DFT results

r²SCAN predicts that Ca4LaO(BO3)3 (lanthanum calcium oxoborate) (space group Cm) has a magnetic moment of 0.0 μB/atom.
r2SCANh gives In31RhS32Te16 (space group Cm) a magnetic moment of 0.0 μB/atom.
r2SCAN+rVV10 predicts that PdSeSn (space group P213) has a magnetic moment of 0.0 μB/atom.
r²SCAN gives IrLiZn2 (space group Fm-3m) a magnetic moment of 0.0 μB/atom.
r²SCAN gives alpha-BaP2Zn2 a magnetic moment of 0.0 μB/atom.
r²SCAN predicts that AsGePt (space group P2/m) has a magnetic moment of 0.0 μB/atom.
r²SCAN predicts that Co16MgRu47 (space group Cm) has a magnetic moment of 0.0 μB/atom.
r²SCAN predicts that IrPTh (space group I41md) has a magnetic moment of 0.0 μB/atom.